DFT results

* distorted form of the adsorbate-free c-TaN(100) surface, surface Ta atom (bonded to 5 N, and to O of the adsorbate; 0.6 Å below the adsorbate-free surface's top heavy atom) beside intact adsorbed H2O2, coverage 0.65 per nm²: r2SCAN on r2SCAN+rVV10 geometries (remark: the thin slab distorts; the surface is metastable, as it has a lower form; at best metastable, as a reacted form is lower) Bader atomic charge q(Ta) in the electronic ground state 1.81 e, Q_Bader of Ta (final state, incl. core-hole charge) 1.30 e